The (110) surface of Sr3PbTe4 (P4/mmm) (6.6 Å film) was studied in vdW-DF2, where its computed Eg^dir equals 1.841 eV.
RbZnInAs₂ (C2/m) was studied in SG4, where its computed Eg^dir equals 0.393 eV.
The (001) surface of orthorhombic CsMnO4 (Pnma) (7.9 Å film) was studied in SG4, where its computed Eg^dir equals 2.450 eV.
A sheet of HgTeCl (P-1) (1 layer thick) was studied in HSE06+D3, where its computed Eg^dir equals 2.059 eV.
PtS₂ (P6₃mc) was studied in HSE06+D3(BJ), where its computed Eg^dir equals 1.900 eV and its median energy of optical transitions equals 3.875 eV.
Within DFT (r2SCAN), ordered Ba₀.₈Ca₀.₂Te (R-3m) is found to have a computed Eg^dir of 2.399 eV.
RuAsSe (P2₁/c) was studied in DFT-LDA, where its computed Eg^dir equals 0.934 eV.
Cs₂GeI₄ (I4/mmm) was studied in HSEsol, where its computed Eg^dir equals 1.443 eV and its hole effective mass (harmonic mean over directions) equals 0.154 m_e.